First-principles data

When MgRhSi (space group P4/nmm) is calculated with r²SCAN, the ρ$_{calc}$ is 5.28 g cm⁻³, the energy relative to competing phases is 79 meV/atom, the E$_{coh}$ per atom is 4.61 eV atom⁻¹ and the density of states at the Fermi level is 0.41 per eV per atom.
When Fe2BeGe2 (space group Pnma) is calculated with r²SCAN, the ρ$_{calc}$ is 7.15 g cm⁻³, the energy relative to competing phases is 135 meV/atom, the E$_{coh}$ per atom is 4.14 eV atom⁻¹ and the density of states at the Fermi level is 0.34 per eV per atom.
When C$_{6}$N$_{14}$Si$_{6}$W$_{3}$ (space group P$\bar{6}$2m) is calculated with r²SCAN+rVV10, the ρ$_{calc}$ is 5.76 g cm⁻³, the energy relative to competing phases is 82 meV/atom and the E$_{coh}$ per atom is 6.54 eV atom⁻¹.
Experiment gives OPb (phase not stated) a density of 9.53 g/cm³ (specific gravity; yellow lead oxide, sold as litharge). We ran optB86b-vdW on OPb (space group Pmn2$_{1}$) and found that its ρ$_{calc}$ is 9.77 g cm⁻³ and its energy relative to competing phases is 20 meV/atom.